First-principles data

## WNd2O6 (P212121), at a temperature of 600 K
r2SCAN results
κL along a in a single 100 nm grain: 1.5 W m⁻¹ K⁻¹
κL ∥ b (within one 100 nm grain): 1.5 W m⁻¹ K⁻¹
grain-interior phonon thermal conductivity parallel to c at 100 nm grain size: 1.5 W m⁻¹ K⁻¹